We ran MACE-MPA-0 (machine-learned potential) on monoclinic MoSi<sub>4</sub>Zr in P2 (+1.6% equibiaxial strain in (010)) and found that its volume is 15.3 Å³ per atom.